Simulation summary

With SOGGA11, we obtain for trigonal Hf2C (P-31m) a DOS within ~0.2 eV of EF of 0.877 states/eV per atom.
Calculations on tetragonal BaAg2P2 (I4/mmm) (keeping the BaCu2P2 lattice) with HSE06 hybrid DFT yield a DOS within ~0.2 eV of EF of 0.357 states/eV per atom.
With HSE06 hybrid DFT, we obtain for hexagonal Ti2InC (P6_3/mmc) ((10-10)-plane biaxial strain: +1.2%) a DOS within ~0.2 eV of EF of 0.227 states/eV per atom.
With r2SCAN meta-GGA, we obtain for monoclinic ordered Ba0.5Sr0.5SbAs (Pm) (remark: doubtful) a DOS within ~0.2 eV of EF of 0.271 states/eV per atom.
With r2SCAN meta-GGA, we obtain for tetragonal ordered Sn0.6Si0.4 (I4_1/amd) a DOS within ~0.2 eV of EF of 0.050 states/eV per atom.
With WC, we obtain for orthorhombic Mn2Co3Al (Cmmm) (+2.25% equibiaxial strain in (100), other strain components zero) a DOS within ~0.2 eV of EF of 0.528 states/eV per atom, a spin polarisation near the Fermi level of 71.22 % and a largest local spin magnetic moment μ_spin of 2.859 μB.
With HISS, we obtain for tetragonal BaCuGaSn2 (I4mm) (keeping the BaPtGaSn2 lattice) a DOS within ~0.2 eV of EF of 0.289 states/eV per atom.
With TASK, we obtain for tetragonal In2Ga2BSb5 (I-4m2) a DOS within ~0.2 eV of EF of 0.021 states/eV per atom.
Calculations on tetragonal FeAlGe (P4/nmm) (under +2.25% shear between [110] and [001]) with MS-PBEl yield a DOS within ~0.2 eV of EF of 0.532 states/eV per atom, a strain energy of 0.301 meV atom⁻¹ and a σ_shear of 0.684 GPa.
With MS0, we obtain for ε1-Cu3Ge (Pmmn) ((001)-plane biaxial strain: -1.5%) a DOS within ~0.2 eV of EF of 0.275 states/eV per atom.
With DFT (PBEsol), we obtain for monoclinic Ir2CuZn (C2/m) a DOS within ~0.2 eV of EF of 0.893 states/eV per atom, a ⟨vF⟩ of 3.320 10⁵ m/s, a VRH shear modulus G of 94.67 GPa, a Young's modulus (Voigt–Reuss–Hill average) of 252.7 GPa, a νH of 0.335 and an aggregate compressional wave velocity VP of 4.876 km/s.
Calculations on YB2C2 (P4/mbm) with SCAN yield a DOS within ~0.2 eV of EF of 0.173 states/eV per atom.
With r²SCAN+SOC, we obtain for orthorhombic CaPtPb2O6 (Cmmm) (pressurized to 2.5 GPa) (remark: doubtful) a DOS within ~0.2 eV of EF of 0.142 states/eV per atom.
Calculations on trigonal In2B2AsP3 (P3m1) with rSCAN yield a DOS within ~0.2 eV of EF of 0.288 states/eV per atom.
Calculations on orthorhombic Ti3Mo3Si4 (Amm2) with DFT (PBEsol) yield a DOS within ~0.2 eV of EF of 0.730 states/eV per atom, a VRH shear modulus G of 117.9 GPa, a Young's modulus (Voigt–Reuss–Hill average) of 295.1 GPa, a νH of 0.251, an aggregate compressional wave velocity VP of 7.512 km/s and a transverse sound velocity vt of the polycrystalline aggregate of 4.329 km/s.
Calculations on tetragonal RuCu (P4mm) with DFT-LDA yield a DOS within ~0.2 eV of EF of 0.949 states/eV per atom.